DFT results

* Gd2W3O12 in Pbcn: HSE06, on the structure from r2SCAN+U electronic contribution to the dielectric constant 2.59
* ZnHfN2 in P3m1: PBEsol, on the structure from r2SCANh, of the electrons alone, at long wavelengths refractive index calculated with the PBEsol functional 2.898, Δn (PBEsol) 0.274
* Cu2ZnIn2S5 in Cm: hybrid DFT (HSE06) theoretical smallest direct band-gap energy Eg,dir 1.19 eV, theoretical E_gap with SO coupling 1.19 eV, calculated density 4.55 g/cm^3, decomposition energy ΔEd (compound minus competing phases) 12 meV atom⁻¹
* HfCrSi in Pnma: r2SCAN, from the optical spectrum Drude plasma frequency 2.84 eV